Computed values

The reaction O-H* + ZrCp(NMe2)3 → O-Zr(C5H5)(NMe2)2* + HNMe2 (first ligand exchange) on hydroxylated β-Ga2O3(010), with 5.8 terminal OH and 5.8 bridging OH per nm² (1.37 nm² cell) was studied in r2SCAN+rVV10, where its r(Zr-O), bond formed, in the product geometry equals 1.96 angstrom.
Within r2SCAN+rVV10, the reaction (O)2ZrCl2* + H2O → (O)2ZrCl(OH)* + HCl (co-reactant's ligand exchange; following O-H* + ZrCl4 → O-ZrCl3* + HCl and then O-H* + O-ZrCl3* → (O)2ZrCl2* + HCl; the grafted Zr is bonded to two O and one OH of the surface) on amorphous SiO2 with 4.1 OH per nm² (1.45 nm² cell) (remark: one patch of a glass that a learned potential made) is found to have a length of the new zirconium–oxygen bond in the reaction product of 1.94 angstrom and a length of the new hydrogen–oxygen bond in the reaction product of 0.97 angstrom.